DFT results

| formula | symmetry | functional | result |
|---|---|---|---|
| C<sub>13</sub>H<sub>14</sub>F<sub>2</sub>N<sub>6</sub>O<sub>2</sub> | P-1 | r2SCAN+rVV10 | DOS effective mass m<sub>d</sub>* of the conduction band 3.4 m_e; effective density of states in the conduction band at 300 K 1.6e+20 cm^-3; energy separation to the next conduction band 0.03 eV; m<sub>h</sub> 7.0 m_e; m*<sub>DOS</sub>,h 10 m_e; N<sub>V</sub> (300 K) 8.3e+20 cm^-3 |
| Ce<sub>4</sub>ZrO<sub>10</sub> | R-3m | r²SCAN | avg. Bader charge (Ce) 2.40 e; avg. Bader charge (Zr) 2.71 e; avg. Bader charge (O) -1.23 e |